{"compound": "body-centered tetragonal ZnO", "method": "GGA-PBE", "calculated energy band gap [eV]": 0.75, "measured": "ZnO (wurtzite, P63mc): band gap = 3.2 eV"}